Computed values

* H₃PO₄-promoted aqueous-phase hydrolysis of the Si-O linkage in the Si(OH)F₂-OSiH₃ cluster representing SiO₂, 3 extra explicit H2O, [etchant] = 1 M, associative pathway: ωB97M-V/SMD//B3LYP-D4 (remark: this method missed its lab check) electronic energy of the adduct (third intermediate) referenced to the infinitely separated reactants -24.3 kJ mol⁻¹, TS4 electronic energy relative to infinitely separated reactants (Si-O bond scission) -14.7 kJ mol⁻¹, electronic energy of the post-reactive complex measured from the reactants at infinite separation -28.3 kJ mol⁻¹
* the gas-phase reaction Ru(acac)3 → Ru(CH3C(O)CHCO)(acac)2 + CH3, acac: acetylacetonate: ωB97M-V//PBE0-D3(BJ) (remark: not checked against measurements) molar enthalpy of reaction at 298 K 266.7 kJ mol⁻¹
* single Cu adatom at an Ag-substituted close-packed step of Cu(100), with every second edge atom replaced by Ag: transition-state theory on r2SCAN+rVV10 (remark: this method missed its lab check on barriers; the adatom is metastable, as it's lower once it enters or rearranges the surface; the added element's arrangement is assumed) per-path rate constant for hopping along the foot of the step at 25 °C 17000 s⁻¹, per-path rate constant for hopping along the foot of the step at 100 °C 800000 s⁻¹, per-path rate constant for hopping along the foot of the step at 250 °C 6.4e+07 s⁻¹, per-path rate constant for hopping along the foot of the step at 400 °C 7.3e+08 s⁻¹
* aqueous half-reaction [MoCl3(OH)(H2O)2] + H⁺ + e⁻ ⇌ [MoCl3(H2O)3]: ωB97M-V/C-PCM//B3LYP-D4 with no outer waters (remark: the same calculation in ωB97M-V/SMD missed its lab check) E⁰ vs. standard hydrogen electrode 0.55 V
* Ni(CO)₃ on Al/Ni-terminated NiAl(110): RPBE//rev-vdW-DF2 (remark: the same calculation in rev-vdW-DF2 missed its lab check) E_form using solid Ni and CH₄, H₂O and H₂ gases as references 5.53 eV
* the gas-phase reaction AlMe2(NHiPr) → AlMe2(NH2) + propene: r2SCAN-D4//PBE0-D3(BJ) (remark: not checked against measurements) ΔH‡_298K for a single step 289.5 kJ mol⁻¹
* the second transition state in the aqueous oxidation of the Ge-Si bond of GeH(GeH3)2-SiH3 (a cluster model of SiGe) by H2O2, 3 further explicit waters, etchant at 1 mol/L, multistep oxidation; at this point: Ge-O forms, Ge-Si breaks, O-O breaks and 2 H transfers: ωB97M-V/SMD//B3LYP-D4 bond order (Wiberg) of the Ge–Si linkage to the departing fragment 0.57, IAO partial charge of the central Ge -0.12 e, intrinsic atomic orbital (IAO) charge of the departing silicon 0.78 e, WBI of the forming Ge–O bond 0.12
* Ga-doped wurtzite Al₀.₆₇Sc₀.₃₃N with Ga on 8.33% of cation sites, (0001) thin film under +1% biaxial strain, one quasirandom Al₂₈Sc₁₆Ga₄N₄₈ supercell: r2SCAN+rVV10 volume per cation 23.35 Å³, c-to-a ratio 1.502, mean dimensionless internal parameter, u 0.3999, half the trace of the in-plane stress tensor (tensile positive) 2.8 GPa
* the reaction cyclo[CH2CH2CH2CH2CH]* → cyclo[CH2CH2CH2CHCH]* + H* on Al/Ir-terminated IrAl(110): harmonic transition-state theory on RPBE//rev-vdW-DF2 log10 kf(200 °C) in s⁻¹ 6.4, log10 kf(300 °C) in s⁻¹ 7.5, log10 kf(400 °C) in s⁻¹ 8.2, common logarithm of the rate constant of the back reaction in s⁻¹ per site, at 300 °C and unit coverages 2.9
* 4H-carborundum, Ni interstitial defect, 4H polytype, charge +2, spin 1, about C3v symmetry, nucleus: Ni with 6 C at 2.08 to 2.26 Å and 6 Si at 2.15 to 2.56 Å, part of the defect and with the most spin: DD-PBE0 on HSE06 geometries (remark: not checked against measurements) eQV_zz/h for ⁶¹Ni -0.05 MHz
* the Σ31 (651)[-111] symmetric tilt grain boundary in fcc Ir: GGA-PBEsol (remark: the same calculation in r2SCAN missed its lab check) grain boundary energy per unit area 1.925 J/m²
* magnesium- and germanium-codoped wurtzite GaN, with 8.33% and 8.33% of cation sites occupied, respectively, cell and ions relaxed to zero stress, single Ga₄₀Mg₄Ge₄N₄₈ SQS cell: DFT-LDA (remark: the same calculation in HSE06 missed its lab check) calculated band gap (counting any defect levels) 1.7 eV